First-principles data

According to r2SCAN+U, Ba3CrTa2O9 (C2/m) has a nearest neighbours (Ta–O) of 1.90 Å, a nearest neighbours (Cr–O) of 2.06 Å and a nearest neighbours (Ba–O) of 2.79 Å.
At the r²SCAN level, Cd₃Au₁₀Y₄ (Cmce, orthorhombic) shows a nearest neighbours (Au–Au) of 2.75 Å, a nearest neighbours (Au–Cd) of 2.84 Å and a nearest neighbours (Y–Au) of 2.88 Å.
According to r2SCAN+rVV10, C₆H₄Cl₈N₂P₄ (P2₁/c, monoclinic) has a nearest neighbours (C–H) of 1.08 Å, a nearest neighbours (C–C) of 1.39 Å, a nearest neighbours (C–N) of 1.43 Å, a nearest neighbours (P–N) of 1.71 Å and a nearest neighbours (P–Cl) of 2.06 Å.
At the r²SCAN level, CaLa6Zn2 (C2/m) shows a nearest neighbours (Ca–Zn) of 3.18 Å and a nearest neighbours (La–Zn) of 3.18 Å.
At the r²SCAN level, Ca3Al2Ge3 (Cmcm) shows a nearest neighbours (Al–Ge) of 2.57 Å and a nearest neighbours (Ca–Ge) of 2.91 Å.
According to r²SCAN, Heusler AlZrCu₂ (Fm3̄m, cubic) has a nearest neighbours (Cu–Al) of 2.69 Å and a nearest neighbours (Cu–Zr) of 2.69 Å.
According to r2SCAN+U+rVV10, CuNaKBr₄ (P2₁/m, monoclinic) has a nearest neighbours (Cu–Br) of 2.35 Å, a nearest neighbours (Na–Br) of 2.89 Å and a nearest neighbours (K–Br) of 3.18 Å.
At the r²SCAN level, Ir₂GaBa₄O₁₀ (Cmc2₁, orthorhombic) shows a nearest neighbours (Ga–O) of 1.83 Å, a nearest neighbours (Ir–O) of 1.95 Å and a nearest neighbours (Ba–O) of 2.55 Å.
At the r²SCAN level, Sc6ZrIn5 (Immm) shows a nearest neighbours (Sc–In) of 3.05 Å and a nearest neighbours (Sc–Zr) of 3.17 Å.
According to r²SCAN, PdCo₂Ti (P4/mmm, tetragonal) has a nearest neighbours (Co–Co) of 2.60 Å and a nearest neighbours (Ti–Pd) of 2.60 Å.
At the r²SCAN level, Ba3Lu2WO9 (P-3m1) shows a nearest neighbours (W–O) of 1.93 Å, a nearest neighbours (Lu–O) of 2.11 Å and a nearest neighbours (Ba–O) of 2.89 Å.
According to r2SCAN+rVV10, (C10H10N2I)(PF6) (C2/m) has a nearest neighbours (C–H) of 1.08 Å, a nearest neighbours (C–N) of 1.34 Å, a nearest neighbours (P–F) of 1.62 Å and a nearest neighbours (N–I) of 2.27 Å.
At the r2SCAN+rVV10 level, Tl2YAcS4 (P2/m) shows a nearest neighbours (Y–S) of 2.76 Å, a nearest neighbours (Ac–S) of 2.95 Å and a nearest neighbours (Tl–S) of 3.18 Å.
At the r²SCAN level, Ca3InH2 (Cmcm) shows a nearest neighbours (Ca–H) of 2.24 Å and a nearest neighbours (Ca–In) of 3.37 Å.
At the r²SCAN level, Pd₅Mo (Cmmm, orthorhombic) shows a nearest neighbours (Pd–Pd) of 2.70 Å and a nearest neighbours (Mo–Pd) of 2.71 Å.
At the r2SCAN+rVV10 level, chalconatronite (Na₂Cu(CO₃)₂·3H₂O) shows a nearest neighbours (H–O) of 0.97 Å, a nearest neighbours (C–O) of 1.25 Å, a nearest neighbours (Cu–O) of 1.94 Å and a nearest neighbours (Na–O) of 2.32 Å.
According to r²SCAN, Th2CmO6 (P-3m1) has a nearest neighbours (Cm–O) of 2.35 Å and a nearest neighbours (Th–O) of 2.41 Å.
According to r2SCAN+U+rVV10, CuMnBr5 (C2/c) has a nearest neighbours (Cu–Br) of 2.38 Å and a nearest neighbours (Mn–Br) of 2.49 Å.
According to r2SCAN+U, Co₂GeF₈ (P1̄, triclinic) has a nearest neighbours (Ge–F) of 1.80 Å and a nearest neighbours (Co–F) of 2.00 Å.
According to r²SCAN, SrCo3Ga2 (P6/mmm) has a nearest neighbours (Co–Ga) of 2.46 Å and a nearest neighbours (Sr–Ga) of 3.14 Å.
According to r²SCAN, rhombohedral Co₁₇Y₂ has a nearest neighbours (Co–Co) of 2.28 Å and a nearest neighbours (Y–Co) of 2.95 Å.
At the r²SCAN level, Mo₄WV₄ (I4/mmm, tetragonal) shows a nearest neighbours (V–Mo) of 2.64 Å and a nearest neighbours (V–W) of 2.66 Å.
According to r²SCAN, PbNaRb₃O₄ (P2₁/c, monoclinic) has a nearest neighbours (Pb–O) of 2.08 Å, a nearest neighbours (Na–O) of 2.26 Å and a nearest neighbours (Rb–O) of 2.75 Å.
At the r2SCAN+U level, Sr2YCu2MnO7 (Ima2) shows a nearest neighbours (Mn–O) of 1.86 Å, a nearest neighbours (Cu–O) of 1.92 Å, a nearest neighbours (Y–O) of 2.38 Å and a nearest neighbours (Sr–O) of 2.47 Å.